a vacancy of S in free-standing monolayer 2H-MoS2 by HSE (remark: such values missed their lab check) -> transition level ε(0/+) measured from the VBM -0.15 eV, transition level ε(0/+) measured down from the CBM 2.37 eV, defect level ε(+1/0) with respect to the vacuum level -6.52 eV, transition level ε(−/0) measured from the VBM 1.75 eV, transition level ε(−/0) measured down from the CBM 0.47 eV, defect level ε(0/-1) with respect to the vacuum level -4.62 eV
4H-SiC, Ga-for-C substitution, Wyckoff 2b site, 4-fold coordinated by Si, mean neighbour distance 1.88 Å by HSE (remark: the host's gap may be too narrow; not checked against measurements) -> transition level ε(+/2+) measured from the VBM 0.59 eV, transition level ε(+/2+) measured down from the CBM 2.55 eV, transition level ε(0/+) measured from the VBM 1.19 eV, transition level ε(0/+) measured down from the CBM 1.95 eV, transition level ε(−/0) measured from the VBM 1.65 eV, transition level ε(−/0) measured down from the CBM 1.49 eV; vs measured: SiC (4H, P63mc): defect level above the valence band = 250 meV, or 0.25 eV (for Ga, acceptor, photoluminescence), defect level above the valence band = 290 meV, or 0.29 eV (for Ga, acceptor, Hall effect)
wurtzite AlN, C interstitial, N↑ − N↓ equivalent to 1 μB at q = -1 and 0 μB at q = -2, higher-lying local minimum at q = -2 by DD-r2SCAN -> transition level ε(2−/−) measured from the VBM 5.24 eV, transition level ε(2−/−) measured down from the CBM 1.40 eV
beta-Si3N4, As-for-N substitution, energetically preferred configuration in each charge state by HSE (remark: its two charges lie on unlike sites or axes; not checked against measurements) -> transition level ε(0/2+) measured from the VBM 1.65 eV, pressure coefficient of ε(+2/0) − EV -8 meV/GPa, pressure dependence of the (+2/0) level depth below EC, d(EC − ET)/dP 22 meV/GPa
m-HfO2, vanadium-for-Hf substitution, net magnetization 0 μB (q = +1), 1 μB (q = 0) by DD-r2SCAN -> transition level ε(0/+) measured from the VBM 1.84 eV, transition level ε(0/+) measured down from the CBM 4.74 eV
diamond (C), Cd on a lattice site by DD-RSH-CAM (remark: not converged with the cell's size) -> transition level ε(2−/−) measured from the VBM 3.68 eV, transition level ε(2−/−) measured down from the CBM 1.88 eV
trigonal Te, Al interstitial by r2SCAN+rVV10 with HSE06 band edges (remark: an unsure finite-size correction; a lower state may be missing; spin-orbit coupling matters here, and is left out; this method missed its lab check) -> transition level ε(0/+) measured from the VBM 0.47 eV, transition level ε(0/+) measured down from the CBM 0.14 eV
monoclinic Ga2O3, P-for-O substitution, 4i site, CN = 3 (Ga), mean d = 1.87 Å by r2SCAN with HSE06 band edges + a polaron self-interaction correction (remark: the host's gap may be too narrow; this method missed its lab check) -> transition level ε(0/+) measured from the VBM 3.31 eV, transition level ε(0/+) measured down from the CBM 0.89 eV
wurtzite GaN, Re-for-Ga substitution, energetically preferred configuration in each charge state by HSE (remark: not checked against measurements) -> transition level ε(0/+) measured from the VBM 2.86 eV, pressure coefficient of ε(+1/0) − EV 0 meV/GPa, pressure dependence of the (+1/0) level depth below EC, d(EC − ET)/dP 38 meV/GPa
substrate-free 1L-SnO with one adsorbed O atom by HSE (remark: one charge is never the lowest in HSE06 (negative U); such values missed their lab check) -> transition level ε(+/2+) measured from the VBM 0.70 eV, transition level ε(+/2+) measured down from the CBM 3.29 eV, defect level ε(+2/+1) with respect to the vacuum level -5.40 eV, transition level ε(0/+) measured from the VBM 0.54 eV, transition level ε(0/+) measured down from the CBM 3.45 eV, defect level ε(+1/0) with respect to the vacuum level -5.56 eV
Si-I, Rh on a lattice site, energetically preferred configuration in each charge state by DD-r2SCAN (remark: the spin is unsure) -> transition level ε(−/0) measured from the VBM 0.91 eV, pressure coefficient of ε(0/-1) − EV -10 meV/GPa, pressure dependence of the (0/-1) level depth below EC, d(EC − ET)/dP -7 meV/GPa; vs measured: Si (Fd-3m): defect level below the conduction band = 0.32 eV (for Rh, acceptor, substitutional)
hafnium atom replacing molybdenum in a free-standing 2H-MoTe2 monolayer by HSE (remark: such values missed their lab check) -> transition level ε(−/0) measured from the VBM 0.63 eV, transition level ε(−/0) measured down from the CBM 0.94 eV, defect level ε(0/-1) with respect to the vacuum level -4.59 eV, transition level ε(2−/−) measured from the VBM 1.29 eV, transition level ε(2−/−) measured down from the CBM 0.28 eV, defect level ε(-1/-2) with respect to the vacuum level -3.93 eV